At the r²SCAN+rVV10 level, the reaction Al(OCH3)2* + F* → Al vacancy + AlF(OCH3)2(g) at a top Al atom (originally bonded to 3 O and 3 F) on α-Al$_2$O$_3$(0001) slab with a fluorinated surface holding 15.3 F per nm² (cell area 1.37 nm²) (remark: not checked against measurements; a state may be metastable) shows a desorption energy of the volatile etch product of 5.40 eV. At the r²SCAN+rVV10 level, the etch step (*Ge)3GeH + HF(g) + NH3(g) → (*Ge)3GeF + H2(g) + NH3(g) (HF replacing H, with NH3 as the proton's relay) on H-terminated Ge(111) (one H per surface Ge atom) (in-plane cell area of 1.25 nm²) shows a zero-point vibrational energy (ZPVE) correction to the barrier height from the adsorbed state of -0.07 eV, a ΔE$_{ZPE}$ of the transition state vs. separated reactants of 0.08 eV, a vibrational zero-point term in the energy of co-adsorption of both unreacted molecules of 0.15 eV and a zero-point correction ΔE$_{ZPE}$ to the energy of reaction from isolated reactants to isolated products of -0.12 eV. At the PBEsol on HSE06 geometries level, C replacing O in β-Ga$_2$O$_3$ (C2/m) (charge +3, spin 1/2, on the O site with 3 Ga at a mean 1.91 Å, about C1 symmetry, nucleus: Ga with 4 O at 1.79 to 1.94 Å, 2.67 Å from the atom with the most spin) (remark: this charge is never the stable one) shows a ⁶⁹Ga quadrupole coupling constant of 35.9 MHz and a ∫(ρ↑ − ρ↓) dV over the atom's Voronoi cell of 0.009 electrons. At the RPBE level, a complex of the B vacancy and interstitial H in h-BN (Cs-symmetric defect with net charge 0, using measured cell parameters) shows a bond length r(H–N) in the defect centre of 1.025 Å and a H···A distance (A = nearest acceptor faced by the defect H, here N) of 1.978 Å. At the HSE06 level, an O vacancy near the interface of HfO$_2$ on SiO$_2$ on Si(001) (in the a-HfO$_2$ film, 2.7 Å past its first interface with SiO$_2$ (interface 2 of the stack), site's bonded neighbours: 3 Hf) (remark: one site in one model; this method missed its lab check) shows a 177Hf isotropic hyperfine interaction at the main spin-bearing atom, charge state +1 of 159.3 MHz. According to DD-PBE0 on r²SCAN geometries, an Ga atom inserted into amorphous SiO$_2$ (ε$_F$ = E$_g$/2, referenced to the VBM) (remark: not checked against measurements; a learned potential made the glass) has a minimum-energy charge state q of 1 e. According to HSE06 on r²SCAN+rVV10 geometries, tetragonal (P42/nmc) ZrO2 with Zn on 6.25% of the cation sites and compensating vacancies on 3.12% of the O sites (stress-free, one quasi-random Zr30Zn2O62 cell) (remark: not checked against measurements) has a theoretical band-gap energy (counting any defect levels) of 5.53 eV. At the ωB97M-V//ωB97X-D3(BJ) level, gaseous WOF3(AsH3) (name: (arsine)trifluorooxotungsten) (remark: not checked against measurements) shows an adiabatic ionization potential of 7.62 eV.